Computed values

We ran r²SCAN+DMFT at 600 K, paramagnetic on nickel sulfate (NiSO<sub>4</sub>) (space group Cmcm) (double counting: following, bands: r2scan, kelvin: 600) and found that its gap of the paramagnet by DMFT is 5.9 eV, its paramagnet's largest lasting local moment along one axis by DMFT is 1.89 μB and its largest instantaneous local moment along one axis by DMFT is 1.92 μB.

We ran r²SCAN+DMFT at 600 K, paramagnetic on NiMg<sub>3</sub>O<sub>4</sub> (space group I4/mmm) (double counting: following, bands: r2scan, kelvin: 600) and found that its gap of the paramagnet by DMFT is 5.4 eV, its paramagnet's largest lasting local moment along one axis by DMFT is 1.88 μB and its largest instantaneous local moment along one axis by DMFT is 1.91 μB.